With r²SCAN, we obtain for NaAgMnTe2 (Cm, #8) a smallest first-neighbour distance of manganese of 2.736 angstrom and a longest Mn–neighbour distance in the first coordination sphere of 3.162 angstrom.